Calculated properties

crystal & space group & case & method & mean density of states in a window of roughly ±0.4 eV centred on E$_F$ [states/eV per atom] \\
\hline
Ca2 Cu1 Ge3 Zn4 & C222 & $\mathrm{Ga_{Ge}}$ center (4-fold site), 1 in 9 & LDA & 0.281 \\